Simulation summary

Within HSE03, a free-standing 2D crystal of Cl₂PRh (remark: doubtful) is found to have an ionization potential (IP) of 7.7 eV.
Within HSE03, the (0 1 0) surface plane of Ba₃P₄Zn₂ (No. 12) (film thickness 8.6 Å) is found to have an ionization potential (IP) of 2.8 eV.
The (001) surface of CsBeF3 (P212121) (6.5 Å film) was studied in TASK, where its ionization potential (IP) equals 7.5 eV.
Within PBEsol, the (1 1 1) surface plane of antifluorite Mg₂Si (film thickness 7.3 Å) is found to have an ionization potential (IP) of 3.4 eV.
The (0 0 1) surface plane of As₂Zn (No. 96) (film thickness 9.7 Å) was studied in r²SCAN, where its ionization potential (IP) equals 4.9 eV.
Within r²SCAN+SOC, the (10-11) surface plane of BaBi₂Zn₂ (No. 164) (film thickness 7.2 Å) is found to have an ionization potential (IP) of 3.4 eV.
The (1 0 0) surface plane of AlAsIn₄P₄ (No. 119) (film thickness 8.3 Å) was studied in HSE03, where its ionization potential (IP) equals 5.5 eV.
Within HSE12s+SOC, the (0 1 0) surface plane of Ba₆PtS₅ (No. 12) (film thickness 13.4 Å) is found to have an ionization potential (IP) of 4.5 eV.
The (1 0 0) surface plane of Hg₂O₃Zn (No. 36) (film thickness 10.5 Å) was studied in EV93, where its ionization potential (IP) equals 4.5 eV.
The (11-20) surface plane of AsCaMg₂Sb (No. 156) (film thickness 9.0 Å) was studied in HSE06, where its ionization potential (IP) equals 4.7 eV.
A (11-20) film of FrLuSe2 (about 8 Å thick (on the ordered crystal's own axes)) was studied in BEEF-vdW, where its ionization potential (IP) equals 4.4 eV.
The (1 1 0) surface plane of AuS₄V₂ (No. 44) (film thickness 12.3 Å) was studied in HSE06, where its ionization potential (IP) equals 5.2 eV.
Within HSE06, the (1 0 0) surface plane of CGe₃Si₄ (No. 121) (film thickness 10.5 Å) is found to have an ionization potential (IP) of 5.1 eV.
The (100) surface of K2HOBr (P21/m) (6.3 Å film) was studied in HISS+SOC, where its ionization potential (IP) equals 6.1 eV.
A free-standing 2D crystal of Nb₂O₁₁W₂ (No. 166) (2L) was studied in rVV10, where its ionization potential (IP) equals 9.0 eV.
Within r²SCAN, the (0 1 0) surface plane of Pb₃S₅Zn₂ (No. 12) (film thickness 4.1 Å) is found to have an ionization potential (IP) of 5.6 eV.